DFT results

F-terminated m-ZrO2(-111) (18.0 F nm⁻²), top Zr atom (originally bonded to 6 F; already out on the surface, 6.4 Å from its lattice site) carrying 2 CH3COO (the surface has 2 F fewer), 1.33 nm² cell of a rebuilt version of the surface by r2SCAN+rVV10 (remark: the surface has many rebuilt forms, and lower ones may exist; the surface is metastable, as it has a lower form) -> Bader charge q of the zirconium atom 2.77 e, total Bader charge on the ligands -1.27 e, outward movement of the Zr atom -1.39 Å, bond length from the Zr atom to its nearest bonded surface atom 2.08 Å, Nb(Zr–surface), remaining 3